Computed values

Within r²SCAN+rVV10, an Ag interstitial defect in stibnite antimony sulfide is found to have a d_min(Ag–S), q = +3 of 2.44 Å, a d_min(Ag–S), q = +1 of 2.38 Å and a d_min(Ag–S), q = -1 of 2.50 Å.
one In adatom on freestanding perfect 1H-MoS₂ monolayer with the in-plane lattice expanded by 2% biaxially (at the transition state for crossing the sheet) was studied in r²SCAN+rVV10, where its out-of-plane distance from the center plane of the sheet equals 1.46 Å, its net Bader charge of In equals 0.90 e, its Hirshfeld atomic spin moment, In equals 0.00 Bohr magnetons, its spin moment of the whole cell (N↑ − N↓) equals 1 Bohr magnetons, its r_min(In–S) equals 2.28 Å and its r_min(In–Mo) equals 2.55 Å.
Within r²SCAN on HSE06 geometries, Hf on C's site in C [Fd-3m] (charge -1, spin 1/2, about D2d symmetry) is found to have a total carbon spin population of 0.69 electrons and a total hafnium spin population of 0.31 electrons.
Within rev-vdW-DF2//r²SCAN+rVV10, the ligand transfer F* + Sn(acac)2 → acac* + SnF(acac), which hands acac to the added Hf atom (originally bonded to 6 F) on HfF₄(100) with a single HfF₄ unit added (A = 1.52 nm² per surface cell) (remark: r2SCAN+rVV10 missed its lab check on barriers; a lower path may exist) is found to have an intrinsic activation energy (relative to the adsorbed reactant) of 0.07 eV, a transition state energy with respect to the separated reactants of -1.36 eV and a barrier for the reverse step, starting from the adsorbed products of 0.83 eV.
Within HSE06 ΔSCF on r²SCAN+rVV10 geometries, a C atom (in C5H16NSi, which has no bond to the surface; bonded to 3 H and Si; one of 3 alike) of reacted SiMe3(NMe2) (turned into C5H16NSi (with H from the slab, with no bond to the surface)) on zinc-blende ZnS(110) at one H₂S per top Zn, of which 1/3 have split into SH and H (areal coverage of 0.82 per square nanometer) (remark: its lab check passed, but had no case like this; the surface is metastable, as it has a lower form; other products may be lower) is found to have a C 1s binding energy (referenced to the vacuum level of the adsorbate-free surface, calibrated to one measured line) of 290.54 eV.
the reaction Ru(CH2CHCHCH2)(PhEt)* → Ru(CH2CHCHCH)(PhEt)* + H* on Ru(0001) (PhEt: ethylbenzene) was studied in RPBE//rev-vdW-DF2 (remark: this method puts whole depositions too far uphill; a bond is so stretched that an adsorbate may be little more than its pieces), where its reaction energy relative to isolated adsorbed species, without coadsorbate interactions equals -0.80 eV.
Te on the As sublattice at the Ga-terminated core of the Frank partial dislocation of vacancy character in gallium arsenide [F-43m] (partial with b = 1/3⟨111⟩ bounding a (111) stacking fault, ξ ∥ ⟨110⟩, lowest-energy core of those found, 1 defect per 16.0 Å of line length) was studied in HSE06 on r²SCAN geometries (remark: the same calculation in r2SCAN missed its lab check in Si; includes the potential of a charged line, which depends on the cell), where its binding energy to the dislocation (positive = attractive) at a Fermi level 0.1 eV above the VBM equals 0.37 eV and its binding energy to the dislocation (positive = attractive) at a Fermi level 1.22 eV above the VBM equals 0.37 eV.
W on the Al sublattice at the Σ9 (221)[1-10] symmetric tilt GB of CsCl-ordered NiAl (solute coverage of one atom per 0.74 nm²) was studied in PBEsol (remark: not checked against measurements; the cut leaves faces that lie above the crystal's plain ones), where its Rice-Wang change in cleavage work per impurity atom (negative when embrittling), impurity at its minimum-energy site on either cleaved surface equals 0.10 eV.
Within ωB97M-V/SMD//B3LYP-D4, the aqueous cleavage of the Si-O bond of SiF-O at a corner of the cube Si8O12, whose other corners bear H (a cluster model of SiO2) by F⁻ (3 extra explicit H2O, [etchant] = 1 M, associative pathway) (remark: this method missed its lab check) is found to have an electronic part (gas phase) of the Gibbs activation barrier at 25 °C of -76.6 kJ mol⁻¹, an implicit solvation term in ΔG‡ (25 °C) of 72.1 kJ mol⁻¹, a zero-point vibrational energy (ZPVE) contribution to the Gibbs energy of activation at 25 °C of 9.6 kJ mol⁻¹, a thermal enthalpy correction to ΔG‡ (excluding ZPE) at 25 °C of -2.5 kJ mol⁻¹ and a −TΔS‡ at 25 °C of 63.4 kJ mol⁻¹.
Cleavage on the (101) plane of TiO2 [P42/mnm] (rutile-type structure, cut between atomic planes 0.97 Å apart, with O outermost on both sides) was studied in r²SCAN (remark: on a k-mesh that may miss the band edges), where its computed bandgap at a rigid opening displacement of 1.05 Å equals 1.69 eV, its computed bandgap at a rigid opening displacement of 1.4 Å equals 1.68 eV, its computed bandgap at a rigid opening displacement of 1.9 Å equals 1.67 eV, its computed bandgap at a rigid opening displacement of 2.6 Å equals 1.68 eV and its computed bandgap at a rigid opening displacement of 3.6 Å equals 1.68 eV.
Sc dissolved in palladium silicide [P-62m] (chemical potentials bounded by the elemental phases or spontaneous vacancy formation, competing compounds not considered) was studied in RPBE on r²SCAN geometries (remark: the same calculation in r2SCAN missed its lab check), where its activation energy for Pd-vacancy-mediated diffusion at equilibrium under Pd-rich conditions, referenced to the most stable site equals 3.90 eV and its equilibrium activation energy for diffusion by the Pd vacancy mechanism, relative to its most stable site (Si-rich limit) equals 1.44 eV.
Triangular Cu islands of 6 atoms on the (111) surface of copper [Fm-3m] (non-reconstructed, each a single atomic layer continuing the substrate stacking, 6×6 surface unit cell, one A-step terminated (square microfacets), one B-step terminated (triangular microfacets)) was studied in RPBE on rescaled PBEsol geometries (remark: not checked against measurements; includes the corners and the periodic images), where its excess energy of the island bounded by A steps over that bounded by B steps equals 51.0 meV and its island energy difference ΔE (A-type minus B-type steps) normalized by the perimeter in atomic spacings equals 4.9 meV.
A surface O atom (bonded to H and 2 Zn; accepting an H bond from O; 0.2 Å above the adsorbate-free surface's top heavy atom) beside intact adsorbed ClF3 on (0001)-oriented wurtzite-phase ZnO, surface-hydroxylated to 5.6 bridging OH groups/nm² (areal coverage of 0.92 per square nanometer) was studied in r²SCAN ΔSCF on r²SCAN+rVV10 geometries (remark: its lab check passed, but had no case like this; the slab has an unscreened polarization field; partly dissociated, with a bond stretched by over 18%; the slab's own field lowers the top's lines by roughly 0.2 eV against the substrate's; at best metastable, as a reacted form is lower; a bond of the surface opens), where its O 1s binding energy (referenced to the vacuum level of the adsorbate-free surface, calibrated to one measured line) equals 534.83 eV, its ΔBE(O 1s) vs. the substrate peak equals 1.56 eV and its initial-state contribution to the substrate-referenced oxygen 1s binding-energy shift equals 0.49 eV.
a coherent, periodic (110) multilayer of perovskite-phase BaTiO₃ and CaTiO₃ (1/1 superlattice, fully relaxed, space group Amm2) was studied in DD-PBE0 on r²SCAN+rVV10 geometries (remark: not checked against measurements; functionals give different forms of the perovskite cell), where its computed bandgap equals 3.77 eV.
The vacancy-Mg pair (V_Ga–Mg_Ga) in wurtzite gallium nitride (spin-polarized, total moment 3 μB at charge state -1 and 2 μB at charge state -2) was studied in HISS (remark: the spin is unsure; the pair isn't bound at some charges; such values missed their lab check), where its spectral width of the emission at T = 0 K (e⁻ capture, initial q = -1) equals 0.44 eV and its free-to-bound emission linewidth at 0 K (hole capture in charge state -2) equals 0.41 eV.
The Zn-W pair (Zn_Ga–W_In) in IGZO [P2/m] (Ga and Zn ordered in rows, charge 0, spin 1, on the In site with 6 O at a mean 2.19 Å, about Cs symmetry, nucleus: Zn with 4 O at 1.93 to 2.05 Å, 3.56 Å from the atom with the most spin, mean of 2 alike) was studied in HSE06 (remark: sensitive to the k-mesh; the isotropic part lacks core polarization), where its isotropic hyperfine coupling constant of ⁶⁷Zn equals 2.68 MHz and its b(⁶⁷Zn) (hyperfine convention A∥ = a + 2b) equals 0.18 MHz.
Within HSE06, the O-H pair (Oᵢ–Hᵢ) in monoclinic hafnia (spin-polarized, total moment 1 μB at charge state 0 and 0 μB at charge state -1) (remark: one charge is never the lowest (negative U); the host also self-traps holes; such barriers missed their lab check, and real ones can be far lower) is found to have an activation barrier for capture of a hole at charge -1, Marcus model of 0.00 eV.
Within LAK + Landauer transport, W on the Ni site at the (101) twin boundary in MnP-type NiSi (1.98 at/nm² of solute) (remark: the same calculation in r2SCAN missed its lab check on pure metals' clean boundaries; a lower structure may exist; may not be converged) is found to have a change in specific resistance relative to the clean grain boundary of 1.27 fΩ m², an area-normalized resistance of 3.02 fΩ m², a mean electron reflectivity of 65.2 % and an area-normalized Landauer conductance of 0.2157 ×10¹⁵ S/m².
Within HISS, the vacancy-P pair (V_Si–P_Si) in low quartz (silica) (spin-polarized, total moment 2 μB at charge state +1 and 1 μB at charge state 0) (remark: this method missed its lab check) is found to have a trap level Et − Ev (+1/0) of 3.10 eV and a trap depth Ec − Et (+1/0) of 5.87 eV.
Na_Zn at the Zn core of the 30° Shockley partial dislocation in zinc telluride [F-43m] (Burgers vector 1/6⟨112⟩, line along ⟨110⟩, glide plane (111), core structure: glide set, unreconstructed, one defect per 17.3 Å of line) was studied in HSE06 on r²SCAN geometries (remark: not checked against measurements), where its stable q (core site, EF − EV = Eg/2) equals -1 e and its ground-state charge of the defect in bulk material away from the dislocation, EF at the middle of the band gap equals -1 e.
Within PBEsol on r²SCAN+rVV10 geometries, a perovskite cell of 8 CaTiO₃ units with co-substitution of 2 Ca by Na and 2 Ti by Nb (one SQS realization, zero-stress geometry, s.g. P1, a ≤ b ≤ c in pseudocubic notation) (remark: not checked against measurements) is found to have an avg. Ti Born effective charge (BEC, aa component) of 6.95 e, an average Born effective charge of Ti along the b axis of 6.83 e, an average dynamical effective charge of titanium in the c direction of 6.41 e, an avg. Nb Born effective charge (BEC, aa component) of 7.78 e, an average Born effective charge of Nb along the b axis of 7.71 e and an average dynamical effective charge of niobium in the c direction of 7.69 e.
Within ωB97M-V/SMD//B3LYP-D4, the second transition state in the aqueous cleavage of the Si-N bond of Si(NH2)3-NH2 (a cluster model of silicon nitride) by water (2 further explicit waters, in pure water, associative path; at this point: Si-N breaks) is found to have a Wiberg index of the scissile Si–N bond to the leaving group of 0.17, an IAO partial charge of the central Si of 1.77 e and a partial charge on the leaving nitrogen from intrinsic atomic orbital analysis of -0.83 e.
The reaction H2S(g) → S(surface) + H2(g) on clean p(2×2)-reconstructed Ge(100) surface with asymmetric (buckled) dimers after uptake of 1.6 S atoms/nm² (A = 1.28 nm² per surface cell) was studied in rev-vdW-DF2//r²SCAN+rVV10 (remark: r2SCAN+rVV10 missed its lab check on metals; a rebuilt layer, which a real surface needn't reach), where its average ΔE of reaction over the coverage range from zero to the present coverage equals -0.97 eV.
Within r²SCAN, ruthenium monosilicide [Pm-3m] (pure shear stress on the (112) plane in the [11-1] direction) (remark: past the first instability in r2SCAN) is found to have a true shear stress at a shear strain of 14% of 16.4 GPa, a true shear stress at a shear strain of 17.5% of 18.3 GPa, a true shear stress at a shear strain of 21% of 19.3 GPa, a true shear stress at a shear strain of 24.5% of 19.7 GPa, a true shear stress at a shear strain of 28% of 19.4 GPa and a true shear stress at a shear strain of 31.5% of 18.7 GPa.
Within detailed balance with unit sticking on r²SCAN+rVV10//rev-vdW-DF2, N₂ on the Al-terminated (110) surface of D0₂₃ ZrAl₃ (remark: the same calculation in rev-vdW-DF2 missed its lab check on binding energies) is found to have a log₁₀ of the desorption rate coefficient in s⁻¹ at 200 °C of 10.3, a log₁₀ of the desorption rate coefficient in s⁻¹ at 300 °C of 11.4 and a log₁₀ of the desorption rate coefficient in s⁻¹ at 400 °C of 12.1.
The reaction Ge-Ge + HCl → Ge-Cl + H-Ge of one molecule with one Ge-Ge bond in amorphous GeSe (at one 2.6 Å bond picked for a low transition state, with the attacked Ge bonded to 3 Se and 1 Ge, and the leaving Ge to 2 Se and 1 Ge at angles of 92° and 93° to the bond) was studied in PBE0-D3(BJ) on r²SCAN+rVV10 geometries (remark: a learned potential made the glass; the highest of 2 saddles; the attacked bond doesn't fully break), where its computed electronic gap of the cell at k = 0 in the transition state (TS) equals 2.06 eV.
H adatom on the Al-terminated (10-11) surface of Ni₂Al₃ was studied in RPBE//rev-vdW-DF2 (remark: the same calculation in rev-vdW-DF2 missed its lab check), where its formation energy relative to H₂(g) equals -0.36 eV.
the reaction NbF5* + Si* → NbF4* + SiF* on Si-terminated NbSi2(10-12) precovered with 13.7 Si per nm² (1.53 nm² cell) was studied in harmonic transition-state theory on optB88-vdW//rev-vdW-DF2 (remark: the same calculation in rev-vdW-DF2 missed its lab check on clean surfaces' barriers; a ligand has nearly left the adsorbed molecule; the surface itself rearranges; the layer has a lower arrangement that the search missed; may be too fast, as any rise to the separated fragments isn't counted), where its 200 °C forward rate constant per site at unit coverages, log10(k/s⁻¹) equals 7.4, its 300 °C forward rate constant per site at unit coverages, log10(k/s⁻¹) equals 8.4 and its 400 °C forward rate constant per site at unit coverages, log10(k/s⁻¹) equals 9.1.
Within r²SCAN-D4/SMD//B3LYP-D4, the aqueous cleavage of the Si-O bond of Si(OSi(OH)3)2(OH)-OSi(OH)3 (a cluster model of SiO2) by water (helped by H3PO4) (3 further explicit waters, etchant at 1 mol/L, associative path) (remark: this method missed its lab check; the change with temperature is unreliable) is found to have a log₁₀(k_TST/s⁻¹) per bond (80 °C, [etchant] = 1 M) of 0.3 and a log₁₀(k_TST/s⁻¹) per bond (160 °C, [etchant] = 1 M) of 0.2.
Within LDA, hexagonal AlN (layered, basal planes fixed flat) with 18.8% Be cation-site occupancy and a compensating N-site vacancy fraction of 6.25% (σ = 0, single SQS configuration, Al₃₉Be₉N₄₅) (remark: not checked against measurements) is found to have an energy relative to the wurtzite-type (B4) structure of 144.3 meV per formula unit.
Within r²SCAN with a full core hole, an O atom (neighbours Ga at 1.88 Å (which has 4 O), In at 2.05 Å (4 O), In at 2.13 Å (5 O)) in amorphous In-Ga mixed oxide with a molar In-to-Ga ratio of 1:1 (pristine structure from quench run 7, 1 eV line broadening, absolute energy scale set by the measured peak of ZnO) (remark: such values missed their lab check; a learned potential made the glass) is found to have an O K-edge absorption onset at a cross section of 0.25 Mb of 531.76 eV, an E_centroid (O K-edge XAS, 528–548 eV) of 538.32 eV, an E_peak (O K-edge XAS, peak 1 of 2) of 533.6 eV and an energy of the 2nd of 2 peaks in the O K-edge XANES of 538.2 eV.
The band of the Ge-H stretch of GeH3 bonded to Si (the higher in wavenumber of 2 such; one mode per cell) at the reacting site after the step GeH4(g) → GeH3* + H* (at the two atoms of one dimer (bare Si and bare Sn)) on bare Si(001) slab with the (2×1) reconstruction (A_cell = 2.4 nm²) was studied in r²SCAN+rVV10 (remark: not checked against measurements; the product may have lower forms), where its IR intensity per cell with the field normal to the surface equals 32 km/mol.